DFT (r2SCAN) gives orthorhombic Cs5KAsI3 (Pmc2_1) (spin-unpolarized) a theoretical direct band gap of 0.25 eV.

vdW-DF-cx gives monoclinic gallium selenide (C2/c) a magnetic moment of 0.00 μB per atom.

DFT (r2SCAN) predicts that monoclinic WMo2N3 (Cm) has a theoretical band-gap energy of 0.00 eV.

hybrid DFT (HSE06) gives Cs2TlInS4 (C2) a magnetic moment of 0.00 μB per atom.